First-principles data

1. MgCl2/Bi2Se3 van der Waals heterostructure: r²SCAN+rVV10 with HSE06 band edges (remark: this method failed a lab check: barrier for holes) valence band offset E_v(Bi2Se3) − E_v(MgCl2) 2.89 eV